First-principles data

r²SCAN shifted to the HSE06 gap + SOC run on RbPbScBr6 in P-31c finished: ordinary index no at 589 nm (E ⊥ c) = 2.00, refractive index along the c axis at 589 nm = 1.90
hybrid DFT (HSE06) run on monoclinic O₂Pb₂RaTe in P2₁/m finished: theoretical band gap = 2.2 eV
r²SCAN+U run on monoclinic manganese vanadium fluoride (MnVF₄) in P2₁/c finished: Mn 3d orbital occupancy per atom = 5.1, occupied Mn 3d band centre relative to the VBM = -3.74 eV, V 3d orbital occupancy per atom = 3.4, occupied V 3d band centre relative to the VBM = -0.69 eV, F 2p orbital occupancy per atom = 5.7, occupied F 2p band centre relative to the VBM = -6.51 eV
DFT (r2SCAN) run on trigonal intermetallic Zr₂Pd₄In₃ in P3̄m1 finished: Fermi-level DOS projected onto Zr 4d orbitals (per eV per Zr atom) = 0.97, Fermi-level DOS projected onto Pd 4d orbitals (per eV per Pd atom) = 0.26, Fermi-level DOS projected onto In 5s orbitals (per eV per In atom) = 0.038, Fermi-level DOS projected onto In 5p orbitals (per eV per In atom) = 0.25